{"formula": "B2 CoFe", "sg": "Pm-3m, #221", "case": "As-on-Fe substitution, 1 in 16", "xc": "PBEsol", "density of states within about 0.4 eV of the Fermi level [states/eV per atom]": 0.906, "spin polarisation near the Fermi level [%]": -61.39, "net spin moment of the cell [μB]": 67.45, "largest spin moment on one atom [μB]": 2.742}
{"formula": "Cs2PbCrCl6", "sg": "I4/m", "case": "Sb substituting for Pb, 1 in 4", "xc": "AM05", "remark": "doubtful: it includes the strain energy of another functional's geometry", "substitution energy [eV]": 1.6}